{"compound": "F8 Ti3 Zr1", "space_group": "R3m, #160", "method": "r2SCAN+rVV10", "remark": "doubtful: it includes the strain energy of another functional's geometry", "E_mix (ref. TiF2 and ZrF2, both R3m) [meV atom⁻¹]": 12.69}